Computed values

RPBE + transition-state theory with a kT/h prefactor predicts that an O vacancy near the interface of orthorhombic HfO2(100) on amorphous SiO2 (5.0 Å into the amorphous SiO2 from interface 1, total charge 0, reaction: Si-Si + H2 → Si-H + H-Si) (remark: one path at one site in one model; may include a change elsewhere in the stack; not checked against measurements) has a log10 of the zero-point-corrected forward rate per second (at 125 °C) of -15.0, a log10 of the zero-point-corrected forward rate per second (at 400 °C) of -3.4, a log10 of the zero-point-corrected reverse rate per second (at 125 °C) of -20.9 and a log10 of the zero-point-corrected reverse rate per second (at 400 °C) of -6.8.

HSE06 + transition-state theory with a kT/h prefactor gives a Si dangling bond (backed by two Si and one Ge, a centre of the Pb family) near the interface of SiO2 on strained Si0.5Ge0.5(001), lattice-matched in-plane to Si (0.9 Å into the Si0.5Ge0.5 from interface 1, total charge 0, reaction: Si-H → bare Si + H on a nearby anion) (remark: one path at one site in one model; this method missed its lab check) a log10 of the zero-point-corrected forward rate per second (at 125 °C) of -12.1 and a log10 of the zero-point-corrected forward rate per second (at 400 °C) of -1.7.